First-principles data

When Rh7IrAl8 (space group R3m) is calculated with derived from r²SCAN and from the RPA on formation and cohesion (on r²SCAN's orbitals), the −ΔH$_{f}$ per unit volume (RPA) is 9.73 kJ/cm³.